First-principles data

DFT-r2SCAN predicts that near-interface V_Si in a SiO₂/Si₀.₇₅Ge₀.₂₅(001) stack (Si₀.₇₅Ge₀.₂₅ strained to Si) (3.5 Å into Si₀.₇₅Ge₀.₂₅ from interface 1, local environment 1 Ge + 3 Si) (remark: one site in one model; one charge is only metastable; a nearby site is lower; a lower state of another sort isn't counted; includes a wider rearrangement of the stack; the same calculation in HSE06 missed its lab check) has a transition level above valence band of Si0.75Ge0.25 (+1/0) of -0.46 eV.